Calculated properties

At the r2SCAN level, Ni6Cu2Sn4BiSb (space group P1) shows an energy of formation of -0.04 eV/atom.
At the PBEsol level, W2Ta12TiZr (space group Fm-3) (+2% uniaxial strain along [110]) shows a volume of 18.0 Å³/atom.